Calculated properties

Within r²SCAN, the (001) Sr2O5I surface (C2, No. 5) (11.3 Å thick film) is found to have a work function φ of 3.6 eV.
Within HSE06, a thin film exposing the (001) face of ZrTaSi (film thickness ~7 Å, plane indexed on the ordered lattice, Nb replacing the outermost Zr atoms) (remark: doubtful) is found to have a work function φ of 3.8 eV.
the (10-10) TiNb2Ru3 surface (P-3m1, No. 164) (11.4 Å thick film) was studied in rev-vdW-DF2, where its work function φ equals 4.2 eV.
Within PBEsol, the (100) ordered Zr0.5Ti0.5Si2 surface (Pmma, No. 51) (3.6 Å thick film) is found to have a work function φ of 4.3 eV.
the (001) YCu4 surface (I4/mmm, No. 139) (4.4 Å thick film) was studied in PBEsol, where its work function φ equals 3.4 eV.
Within PBEsol, the (001) Nb8Fe surface (Fmmm, No. 69) (13.6 Å thick film) is found to have a work function φ of 4.7 eV.
Within BEEF-vdW, the (10-10) surface of Sc4RuZnGa2 (R-3m) (5.3 Å film) is found to have a work function φ of 3.7 eV.
Within vdW-DF-C09, the (100) CrIr3 surface (Pmmn, No. 59) (8.5 Å thick film) (remark: doubtful) is found to have a work function φ of 5.3 eV.